Task: estimate the LC-ωPBE-D3(BJ)/SMD//B3LYP-D4 with no outer waters result for the complexation reaction [MnF3(H2O)3] + F⁻ ⇌ [MnF4(H2O)2]⁻ + H2O in aqueous solution (remark: the same calculation in ωB97M-V/SMD missed its lab check; the method's mean absolute error on like measurements is 8.8 log units).
Answer: log10 of the binding constant at 25 °C 14.5

Task: estimate the LC-ωPBE-D3(BJ)/SMD//B3LYP-D4 with no outer waters result for the solution-phase equilibrium SO3²⁻ + [Zn(H2O)6]²⁺ ⇌ [Zn(SO3)(H2O)5]⁰ + H2O (solvent: water) (ligand, in any protonation state: sulfite) (remark: the same calculation in ωB97M-V/SMD missed its lab check; the method's mean absolute error on like measurements is 8.8 log units).
Answer: log10 of the binding constant at 25 °C 15.3

Q: What does PBE0-D3(BJ)/SMD//B3LYP-D4 with no outer waters give for the aqueous equilibrium [VOF(H2O)4]⁺ + F⁻ ⇌ [VOF2(H2O)3] + H2O (remark: the same calculation in ωB97M-V/SMD missed its lab check; the method's mean absolute error on like measurements is 8.8 log units)?
A: The log10 of the binding constant at 25 °C is 18.9.

Task: estimate the PBE0-D3(BJ)/SMD//B3LYP-D4 with 12 explicit outer waters result for the reaction [Pd(H2O)4]²⁺ + C6H5N3 ⇌ [Pd(C6H5N3)(H2O)3]²⁺ + H2O in aqueous solution (ligand, in any protonation state: benzotriazole) (remark: the same calculation in ωB97M-V/SMD missed its lab check; the method's mean absolute error on like measurements is 2.2 log units; a structure keeps a stray imaginary mode).
Answer: log10 of the binding constant at 25 °C 8.1

Task: estimate the ωB97M-V/SMD//B3LYP-D4 with no outer waters result for [Ga(H2O)6]³⁺(aq) + C2H3N3(aq) ⇌ [Ga(C2H3N3)(H2O)5]³⁺(aq) + H2O (ligand, in any protonation state: 1,2,3-triazole) (remark: this method missed its lab check; the method's mean absolute error on like measurements is 8.1 log units).
Answer: log10 of the binding constant at 25 °C 1.4 and standard Gibbs energy of reaction at 25 °C -8.0 kJ/mol

Task: estimate the ωB97M-V/SMD//B3LYP-D4 with no outer waters result for In(HO2)2(H2O)5+ + HO2- = In(HO2)3(H2O)3 + 2 H2O (in aqueous solution) (ligand, in any protonation state: peroxide) (remark: this method missed its lab check; the method's mean absolute error on like measurements is 8.1 log units).
Answer: log10 of the binding constant at 25 °C 15.2 and standard Gibbs energy of reaction at 25 °C -86.9 kJ/mol

Task: estimate the PBE0-D3(BJ)/SMD//B3LYP-D4 with no outer waters result for the reaction [V(H2O)6]³⁺ + Cl⁻ ⇌ [VCl(H2O)5]²⁺ + H2O in aqueous solution (remark: the same calculation in ωB97M-V/SMD missed its lab check; the method's mean absolute error on like measurements is 8.8 log units).
Answer: log10 of the binding constant at 25 °C 12.1

Q: What does PBE0-D3(BJ)/SMD//B3LYP-D4 with no outer waters give for aqueous complex formation ([Mg(H2O)6]^2+ + C2H6O7P2^2- = [Mg(C2H6O7P2)(H2O)4] + 2 H2O) (ligand, in any protonation state: 1-hydroxyethane-1,1-diphosphonate) (remark: the same calculation in ωB97M-V/SMD missed its lab check; the method's mean absolute error on like measurements is 8.8 log units)?
A: The log10 of the binding constant at 25 °C is 13.4.

Q: What does ωB97M-V/C-PCM//B3LYP-D4 with no outer waters give for aqueous complex formation ([Ga(H2PO4)(H2O)5]^2+ + H2PO4^- = [Ga(H2PO4)2(H2O)4]^+ + H2O) (ligand, in any protonation state: phosphate) (remark: the same calculation in ωB97M-V/SMD missed its lab check)?
A: The log10 of the binding constant at 25 °C is 17.0.

Task: estimate the r²SCAN-D4/SMD//B3LYP-D4 with 12 explicit outer waters result for [Ru(H2O)6]³⁺ + H2NSO3⁻ ⇌ [Ru(H2NSO3)(H2O)5]²⁺ + H2O in water (ligand, in any protonation state: sulfamate) (remark: the same calculation in ωB97M-V/SMD missed its lab check; the method's mean absolute error on like measurements is 1.9 log units).
Answer: log10 of the binding constant at 25 °C 6.7

Task: estimate the r²SCAN-D4/SMD//B3LYP-D4 with 12 explicit outer waters result for the reaction [Ga(H2O)6]³⁺ + C6H5O3⁻ ⇌ [Ga(C6H5O3)(H2O)4]²⁺ + 2 H2O in aqueous solution (ligand, in any protonation state: maltolate) (remark: the same calculation in ωB97M-V/SMD missed its lab check; the method's mean absolute error on like measurements is 1.9 log units).
Answer: log10 of the binding constant at 25 °C 13.7

Task: estimate the r²SCAN-D4/SMD//B3LYP-D4 with 12 explicit outer waters result for [Cu(H2O)6]²⁺ + C4H13N3 = [Cu(C4H13N3)(H2O)2]²⁺ + 4 H2O (aqueous) (ligand, in any protonation state: diethylenetriamine) (remark: the same calculation in ωB97M-V/SMD missed its lab check; the method's mean absolute error on like measurements is 1.9 log units).
Answer: log10 of the binding constant at 25 °C 21.7

Task: estimate the PBE0-D3(BJ)/SMD//B3LYP-D4 with no outer waters result for the displacement of 2 H2O from aqueous [La(H2O)9]³⁺ by one NH3 to form [La(NH3)(H2O)7]³⁺ (remark: the same calculation in ωB97M-V/SMD missed its lab check; the method's mean absolute error on like measurements is 8.8 log units).
Answer: log10 of the binding constant at 25 °C 1.0

Q: What does ωB97M-V/SMD//B3LYP-D4 with 12 explicit outer waters give for the aqueous equilibrium [In(H2O)6]³⁺ + N2H4 ⇌ [In(N2H5)(OH)(H2O)4]³⁺ + H2O (ligand, in any protonation state: hydrazine) (remark: this method missed its lab check; the method's mean absolute error on like measurements is 1.8 log units)?
A: The log10 of the binding constant at 25 °C is 1.7 and the standard Gibbs energy of reaction at 25 °C is -9.9 kJ/mol.

Q: What does DLPNO-CCSD(T)/CBS//B3LYP-D4 plus ωB97M-V/SMD solvation with no outer waters give for the reaction [Al(C2H5NO2)(OH)(H2O)4]²⁺ + C2H4NO2⁻ ⇌ [Al(C2H4NO2)2(H2O)2]⁺ + 3 H2O in aqueous solution (ligand, in any protonation state: glycinate) (remark: the same calculation in ωB97M-V/SMD missed its lab check; the method's mean absolute error on like measurements is 9.5 log units)?
A: The log10 of the binding constant at 25 °C is 19.1.

Task: estimate the ωB97M-V/SMD//B3LYP-D4 with 12 explicit outer waters result for the ligand exchange reaction [SnF3(H2O)3]⁺ + F⁻ → [SnF4(H2O)2] + H2O in water (remark: this method missed its lab check; the method's mean absolute error on like measurements is 1.8 log units).
Answer: log10 of the binding constant at 25 °C 5.1 and standard Gibbs energy of reaction at 25 °C -29.0 kJ/mol